Relaxed structures from a DFT study of GaAlAs2 (P-4m2) with Se on 6.25% of the As sites (1.4×10²¹ cm⁻³); ordered alloy, periodic array of neutral dopants, at the undoped r2SCAN lattice

They can include metastable forms, forms that only their symmetry keeps from distorting, and reference structures, such as a clean host or a free molecule. Many lattices were held, and may come from another functional.

A doped cell (Al8Ga8As15Se), relaxed in r2SCAN on the undoped crystal's lattice:
{"group": "Fmm2", "cell": {"a": 16.057, "b": 16.057, "c": 11.338}, "sites": [["Al", "8c", 0, 0.1252, 0.1257], ["Al", "8c", 0, 0.1275, 0.6212], ["Al", "16e", 0.2498, 0.1256, 0.6249], ["As", "4a", 0, 0, 0.249], ["As", "8b", 0.25, 0.25, 0.2494], ["As", "8c", 0, 0.2494, 0.7496], ["As", "8d", 0.2491, 0, 0.2474], ["As", "16e", 0.1247, 0.1263, 0.0014], ["As", "16e", 0.1253, 0.1245, 0.5004], ["Ga", "8d", 0.1248, 0, 0.3745], ["Ga", "8d", 0.1326, 0, 0.882], ["Ga", "16e", 0.125, 0.2496, 0.3746], ["Se", "4a", 0, 0, 0.7491]]}
